Computed values

GGA-PBEsol run on SnGe2SiO8 in P2/m, (001) in-plane biaxial strain of +1% finished: cell parameter a = 4.468 Å, lattice constant b = 2.953 Å, length of lattice vector c = 8.888 Å, volumetric mass density = 5.948 g/cm^3, mean distance to the closest neighbouring atom = 1.872 Å, smallest first-neighbour distance of silicon = 1.781 Å